Calculated properties

Calculations on Al3P2As (space group P3m1) (at 1 GPa) with MGGAC yield a computed electronic band gap of 2.15 eV. Calculations on orthorhombic ordered Hg₀.₈Cd₀.₂S₀.₂Se₀.₈ (space group Imm2, no. 44) with DFT-HSE06 yield a computed electronic band gap of 0.19 eV. Calculations on Ti2VW (space group Fm-3m) with DFT-HSE06 yield a computed electronic band gap of 0.00 eV. With DD-PBE0, we obtain for AlB3N4 (space group Pm) (-1.5% uniaxial strain along [001]) a computed electronic band gap of 4.47 eV. Calculations on Zr8CoNi3 (space group P422) with DFT-HSE06 yield a computed electronic band gap of 0.00 eV. Calculations on rhombohedral SrAl₂B₂O₇ (space group R32, no. 155) (in the CaAl₂B₂O₇ lattice) with HSE12s yield a computed electronic band gap of 6.87 eV. Calculations on orthorhombic GaAl₂As₃ (gallium aluminum arsenide) (space group C222₁, no. 20) (in the GaAl₂P₃ lattice) with mTASK yield a computed electronic band gap of 2.40 eV. Calculations on cubic Hf₃SnO₈ (hafnium tin oxide) (space group P4̄3m, no. 215) (in the Hf₃GeO₈ lattice) with r²SCAN-L yield a computed electronic band gap of 4.37 eV. Calculations on orthorhombic Sr₄BiMoH₄ (strontium bismuth molybdenum hydride) (space group Cmmm, no. 65) with optB88-vdW yield a computed electronic band gap of 0.00 eV. With HSE03, we obtain for tetragonal Ba₂MgAl₇ intermetallic (space group P4̄m2, no. 115) (in the Ba₂ZnAl₇ lattice) a computed electronic band gap of 0.00 eV. With HSE06+D3, we obtain for hexagonal krypton (space group P6₃/mmc, no. 194) (under 2 GPa) a computed electronic band gap of 8.85 eV. Experiment gives Kr (solid, Fm-3m) at ambient pressure a band gap of 11.6 eV (single crystal). With DFT-HSE06, we obtain for orthorhombic SnHfSi₂O₈ (space group Cmmm, no. 65) a computed electronic band gap of 4.75 eV. With HSE06+D3(BJ), we obtain for monoclinic BiSbAlS₄Cl (space group Cm, no. 8) a computed electronic band gap of 2.17 eV. With DD-RSH-CAM, we obtain for rhombohedral cadmium(II) selenide (space group R3m, no. 160) (in the CdS lattice) a computed electronic band gap of 2.31 eV. Measurements on unstrained CdSe (phase not stated) find a band gap of 1.73 eV (bulk (large) crystals). With r²SCAN+rVV10, we obtain for trigonal ordered GeS₁.₅Te₀.₅ (space group P3m1, no. 156) a computed electronic band gap of 0.00 eV. With DFT (LDA), we obtain for hexagonal beryllium arsenide (space group P6₃/mmc, no. 194) a computed electronic band gap of 0.90 eV. With LDA (VWN), we obtain for orthorhombic Pb₃SnS₄ (lead tin sulfide) (space group Amm2, no. 38) a computed electronic band gap of 0.69 eV. With DFT-PBEsol, we obtain for monoclinic ordered Mg₀.₅Zn₀.₅O (space group Cm, no. 8) a computed electronic band gap of 1.81 eV. As measured, Mg0.5Zn0.5O (alloy) has a band gap of 4.5 eV (film). Calculations on WMoO4 (space group Cmmm) (-1.5% uniaxial strain along [001]) with DFT-HSE06 yield a computed electronic band gap of 0.00 eV. With DFT-HSE06, we obtain for tetragonal TiGaAl₂ intermetallic (space group I4/mmm, no. 139) (in the ZrGaAl₂ lattice) a computed electronic band gap of 0.00 eV. With DFT-HSE06, we obtain for hexagonal YPd₂Cd intermetallic (space group P6₃/mmc, no. 194) (under 9 GPa) a computed electronic band gap of 0.00 eV. With DFT-r2SCAN, we obtain for orthorhombic NiAu₂Cu intermetallic (space group Pmmm, no. 47) a computed electronic band gap of 0.00 eV. With DFT-HSE06, we obtain for monoclinic ordered CsCuTe₀.₇₅Se₀.₂₅ (space group Cm, no. 8) (uniaxial [100] strain of -3%) a computed electronic band gap of 2.52 eV. Calculations on orthorhombic LaIBr₂ (space group Cmc2₁, no. 36) with HSE06+D3(BJ) yield a computed electronic band gap of 3.42 eV. Calculations on rhombohedral Zr₂VMo₂ intermetallic (space group R3̄m, no. 166) (in the Ti₂VMo₂ lattice) with PBEsol+DMFT yield a computed electronic band gap of 0.00 eV. Calculations on hexagonal Hf₂Nb₂Al₃ intermetallic (space group P6/mmm, no. 191) with DFT-HSE06 yield a computed electronic band gap of 0.00 eV. With DFT-r2SCAN, we obtain for In2BAlAs4 (space group R3m) a computed electronic band gap of 0.00 eV. With DFT-r2SCAN, we obtain for NbGeSe (space group P4/nmm) a computed electronic band gap of 0.00 eV. With DSH, we obtain for monoclinic CdSn₂Br₆ (cadmium tin bromide) (space group C2/m, no. 12) a computed electronic band gap of 3.91 eV. Calculations on Ti5Ta (space group P-62m) with r²SCAN+rVV10 yield a computed electronic band gap of 0.00 eV. Calculations on hexagonal RbScS₂ (rubidium scandium sulfide) (space group P6₃/mmc, no. 194) with DFT-HSE06 yield a computed electronic band gap of 2.86 eV. With DFT-HSE06, we obtain for rhombohedral ordered AlAs₀.₄P₀.₆ (space group R3m, no. 160) (ε_biax = +1.5% in the (0001) plane) a computed electronic band gap of 2.06 eV.